First-principles data

According to r²SCANh, KTaS$_{5}$ in P2$_{1}$/c has an ε$_{s}$ of 9.
At the DFT-r2SCAN level, a Mg$_{4}$Rh$_{7}$As$_{6}$(211) slab in Im$\bar{3}$m shows a surface energy per unit area of 1.2 J/m2.
According to DFT-r2SCAN, a Rh$_{2}$ZrSi(210) slab in Pnma has a surface energy per unit area of 2.1 J/m2.
According to DFT-HSE06, KCuTe in P63/mmc has a computed band-gap energy of 1.8 eV.
According to r²SCAN+rVV10, CaRh$_{6}$Sn$_{4}$ in P$\bar{6}$m2 has a net magnetic moment μ of 0.0 μB per atom.
According to r²SCAN, with independent particles, Li$_{5}$Cu$_{2}$Ni$_{3}$O$_{10}$ in P$\bar{1}$ (gap: own, wavelength: 248, period: 100, width: 30, height: 150) has a film refractive index at 248 nm of 1.31 and a film extinction coefficient at 248 nm of 1.25.
At the r²SCAN+rVV10 level, YPSe$_{4}$ in P$\bar{1}$ shows a r2SCAN-BTE phonon thermal conductivity at room temperature, maximised over all directions of 2.31 W/mK.
At the r²SCAN+rVV10 level, CaIn7 in Fm-3m shows a compression modulus of 45 GPa.